Task: estimate the r²SCAN result for amorphous Ge23.8Ti7.3Nb2O67 (remark: a learned potential made the glass).
Answer: static relative permittivity 8.68

Q: What does r²SCAN give for amorphous Zr21.2Ta10.4O68.4 (remark: a learned potential made the glass)?
A: The static relative permittivity is 23.0.

Q: What does r²SCAN give for amorphous germanium-tellurium-selenium (33 at.% Ge, 50 at.% Te and 17 at.% Se) (remark: a learned potential made the glass)?
A: The static relative permittivity is 19.8.

Task: estimate the r²SCAN result for amorphous germanium-arsenic-selenium (38 at.% Ge, 25 at.% As and 37 at.% Se) (remark: a learned potential made the glass).
Answer: static relative permittivity 17.8

Q: What does r²SCAN give for amorphous Ge5Se74Te21 (remark: a learned potential made the glass)?
A: The static relative permittivity is 14.6.

Task: estimate the r²SCAN result for amorphous Si29.2B10.8O30.6N29.4 (remark: a learned potential made the glass).
Answer: static relative permittivity 5.42

Q: What does r²SCAN give for amorphous Zr15.7Hf10.3Si5.3Ti2O66.7 (remark: a learned potential made the glass)?
A: The static relative permittivity is 16.6.

Task: estimate the r²SCAN result for amorphous Al19.7Lu8Hf6.8Si3.4O62 (remark: a learned potential made the glass).
Answer: static relative permittivity 11.1

Q: What does r²SCAN give for amorphous Ta16Al12.1Hf4.6O67.3 (remark: a learned potential made the glass)?
A: The static relative permittivity is 15.7.

Q: What does r²SCAN give for amorphous Ta21.3Hf7.2Al1.5O70 (remark: a learned potential made the glass)?
A: The static relative permittivity is 18.7.

Q: What does r²SCAN give for amorphous Zr18.4Ta12.8O68.8 (remark: a learned potential made the glass)?
A: The static relative permittivity is 20.8.

Task: estimate the r²SCAN result for amorphous Si21.4Mg12.2Y4.6O61.8 (remark: a learned potential made the glass).
Answer: static relative permittivity 7.20